First-principles data

Sc2SnTe4 (space group C2/m) / r2SCAN+rVV10 / gap slope with pressure -72.4 meV/GPa / calculated gap slope with log volume 2.82 eV / calculated least direct gap slope with log volume 3.00 eV / hydrostatic bulk modulus 39.0 GPa
Cu2ZnAlSe4 (space group #121) / DFT (r2SCAN) / shear modulus 23.5 GPa / Young's modulus 63.5 GPa / Poisson ratio 0.35 / density 5.15 g/cm³ / hydrostatic bulk modulus 70.2 GPa / universal anisotropy index 0.86
TbCrTeO6 (space group #163) / hybrid DFT (HSE06) (remark: 4f levels left out) / calculated band gap 4.48 eV
SrSiF (space group #166) / DFT (r2SCAN) / mean Bader basin volume (Sr) 18.0 Å³ / mean Bader basin volume (Si) 26.4 Å³ / mean Bader basin volume (F) 15.8 Å³
CsPt2B2 (space group #12) / DFT (r2SCAN) / states at the Fermi level 0.19 per eV per atom
RbGeBr3 (space group R3m) / r2SCAN+rVV10 / electron density of states mass 0.30 m_e / effective density of conduction states at 300 K 4.1e+18 per cm³ / distance to the next conduction band 0.05 eV / hole mass 0.11 m_e / hole density of states mass 0.10 m_e / effective density of valence states at 300 K 8.2e+17 per cm³
C2H8CaO6P2 (space group #15) / r2SCAN+rVV10 / shear modulus 12.7 GPa / Young's modulus 31.7 GPa / Poisson ratio 0.25 / density 2.01 g/cm³ / hydrostatic bulk modulus 17.8 GPa / universal anisotropy index 1.8
CoRuSe2 (space group #115) / r2SCAN+rVV10 / mean Bader charge (Co) 0.33 e / mean Bader charge (Ru) 0.21 e / mean Bader charge (Se) -0.27 e
Nb5CrRu10B4 (space group #83) / DFT (r2SCAN) / net moment 0.00 μB/atom
Ba12Au6N (space group R-3) / DFT (r2SCAN) / states at the Fermi level 0.66 per eV per atom
CuCrTaO6 (space group P42nm) / hybrid DFT (HSE06) / calculated least direct gap 1.39 eV / calculated band gap with spin-orbit coupling 1.39 eV
Ca3AlSb3 (space group #64) / r2SCAN+rVV10 shifted to the HSE06 gap / refractive index at 589 nm (along a) 4.07 / refractive index at 589 nm (along b) 3.89 / refractive index at 589 nm (along c) 3.84